Calculated properties

Nb2 Pt1 in I4/mcm, No. 140, under 9 GPa
functional: r²SCAN+SOC
average volume per atom: 17.0 Å³ per atom